DFT results

At the HSE06 level, Bi₂Sn₂InTl (Pm, #6) (1/1 superlattice) shows a calculated electronic band gap of 0.0 eV.

At the PBEsol level, PtIrCo₄Ti₂ (P4/mmm, #123) (1/1 superlattice) shows a DOS within ~0.4 eV of EF of 1.068 states/eV per atom.

At the RPA@r2SCAN level, PtAg₃ (Pm-3m, #221) shows an enthalpy of formation of 0.0 eV/atom.

According to MACE-MPA-0 (machine-learned potential), SnCo₂Ca₂Si (P2₁/m, #11) (2/2 superlattice) has a Voigt–Reuss–Hill shear modulus of 29.87 GPa, a Young's modulus E in the Hill approximation of 75.88 GPa, a νH of 0.270, a vL (polycrystal) of 4.489 km/s, a transverse sound velocity vt of the polycrystalline aggregate of 2.518 km/s and an elastic-constant Debye temperature TD of 306.1 K.

According to WC, InNiCoMg (F-43m, #216) has a magnetic moment per atom of 0.0 μB per atom.

According to LDA, HfZrSe2Te2 (P-3m1) (2 + 2 superlattice) has a DOS within ~0.4 eV of EF of 0.265 states/eV per atom.

At the PET-MAD-S 1.6 (machine-learned potential) level, TaNbGaC (Pm) (1 + 1 superlattice) shows an atomic volume of 14 Å3/atom.

According to HSE06, SnGeSe₄ (P222₁, #17) (2/2 superlattice) has a calculated electronic band gap of 2.5 eV.

At the TPSS level, HgGeBiSb (I2₁2₁2₁, #24) (1/1 superlattice) shows a DOS within ~0.4 eV of EF of 0.176 states/eV per atom.

According to r2SCAN, W₂NbTiC₃ (Cm, #8) (1/1 superlattice) has an atomic volume of 12 Å3/atom.

At the EAM (force field) level, PtNi₂Co₂Fe (Cm, #8) (2/2 superlattice) shows a Voigt–Reuss–Hill shear modulus of 58.30 GPa, a Young's modulus E in the Hill approximation of 157.9 GPa, a νH of 0.354, a vL (polycrystal) of 4.689 km/s, a transverse sound velocity vt of the polycrystalline aggregate of 2.227 km/s and an elastic-constant Debye temperature TD of 331.0 K.

According to LDA, 3R-ScAgO₂ has a hole effective mass (harmonic mean over directions) of 0.651 m0.